Computed values

[DFT-LDA] tetragonal V2Ni3 (space group I4/mmm): E_f = -0.2 eV per atom
[DFT (PBEsol)] orthorhombic CdZn3TeS3 (space group Amm2): E_f = -0.6 eV per atom